| Formula | Space group | Case | Method | Remark | Result |
|---|---|---|---|---|---|
| α-quartz GeO<sub>2</sub> | P3<sub>1</sub>21 | pair made of yttrium at the germanium position and phosphorus at the germanium position, charge +1, spin 1/2, about C1 symmetry, nucleus: Ge with 4 O at 1.73 to 1.81 Å, 1.81 Å from the atom with the most spin | DD-PBE0 on HSE06 geometries | a lower, rearranged state exists | nuclear quadrupole coupling constant C<sub>Q</sub> of ⁷³Ge -22.6 MHz; net spin within the atom's Voronoi cell -0.008 electrons |
| wurtzite AlN | P63mc | Ge on Al's site next to Zn on Al's site, charge -1, spin 1/2, about C1 symmetry, nucleus: Ge with 4 N at 1.90 to 2.00 Å, part of the defect and with the most spin | HSE06 | this charge is never the stable one | nuclear quadrupole coupling constant C<sub>Q</sub> of ⁷³Ge 41.9 MHz; quadrupolar asymmetry parameter η<sub>Q</sub> 0.25; net spin within the atom's Voronoi cell 0.278 electrons; s-orbital spin population in the atom's PAW sphere 0.136 electrons; p-orbital spin population in the atom's PAW sphere 0.046 electrons; integrated d spin density inside the atomic PAW sphere 0.011 electrons |